Calculated properties

CsGaBr4 [Pnma], (100) surface, 6.1 Å film by DFT (r2SCAN) → valence band maximum below the vacuum level 7.27 eV
(100) MgGaNO surface [No. 29], t_film = 5.6 Å by DFT (r2SCAN) → valence band maximum below the vacuum level 5.19 eV
RhSbS3, atomically thin sheet by hybrid DFT (HSE06) → valence band maximum below the vacuum level 5.55 eV
(010) AgBi2S3Cl surface [No. 11], t_film = 7.9 Å by DFT (PBEsol) → valence band maximum below the vacuum level 5.22 eV
(001) Li9BiSb2 surface [No. 71], t_film = 13.9 Å by DFT-LDA → valence band maximum below the vacuum level 3.91 eV
LiScI4 [C2/m], sheet, 4 layers by TM → valence band maximum below the vacuum level 6.20 eV
(100) FrCuO2 surface [No. 63], t_film = 5.5 Å by DFT (PBEsol) → valence band maximum below the vacuum level 3.01 eV
Bi2Te2Se [P21/m], (010) surface, 10.8 Å film by DFT (PBEsol) (remark: doubtful: the cell's symmetry or starting geometry may have kept it from a lower structure) → valence band maximum below the vacuum level 5.09 eV
(11-20) BeZn3S2Se2 surface [No. 160], t_film = 3.8 Å by HSE03 → valence band maximum below the vacuum level 6.69 eV
(11-20) InBiTe2 surface [No. 166], t_film = 9.0 Å by DFT-LDA → valence band maximum below the vacuum level 4.42 eV
(101) AcZnAsO surface [No. 129], t_film = 7.6 Å by DFT (PBEsol) → valence band maximum below the vacuum level 2.61 eV
Li2O (dilithium oxide) [No. 136], (001) slab, t_film = 10.7 Å by DFT (PBEsol) → valence band maximum below the vacuum level 4.86 eV